Computed values

We ran r²SCAN+rVV10 on Nb2MoO8 (P21) and found that its computed band gap is 2.84 eV. We ran PBEsol on VCrGa₂ (I4/mmm) and found that its largest atomic moment is 1.64 μB, its magnetisation is 0.00 T and its size of the spin polarisation at Fermi level is 0.00 %. When ordered Hf₀.₅Ti₀.₅O₂ (P1̄) is calculated with r²SCAN, the volume is 10.8 Å³ per atom. When La₂AlI₃ (P3̄m1) is calculated with PBEsol, the volume is 36.5 Å³ per atom. We ran r²SCAN on a Rb₄Hf₄Ge₃O₁₆(201) slab (Pba2) (remark: may be polar) and found that its surface energy is 0.75 J/m². When AgCuHgGaS₄ (I4̄) is calculated with r²SCAN, the net moment is 0.00 μB per atom. We ran r²SCAN on CsSnBi (Imm2) (temperature: 300) and found that its lattice thermal conductivity in its best direction at 300 K by the Boltzmann equation in r2SCAN is 0.26 W/(m K), its mean lattice thermal conductivity with one isotope of each element at 300 K by the Boltzmann equation in r2SCAN is 0.25 W/(m K), its share of the heat-carrying phonons' scattering that is by four-phonon collisions at 300 K by the Boltzmann equation in r2SCAN is 14.8 %, its free path beyond which half of the heat is carried at 300 K by the Boltzmann equation in r2SCAN is 12.2 nm, its lattice thermal conductivity along a at 300 K by the Boltzmann equation in r2SCAN is 0.26 W/(m K) and its lattice thermal conductivity along b at 300 K by the Boltzmann equation in r2SCAN is 0.25 W/(m K). When WBO₄ (I4₁/amd) is calculated with r²SCAN, the volume is 8.8 Å³ per atom.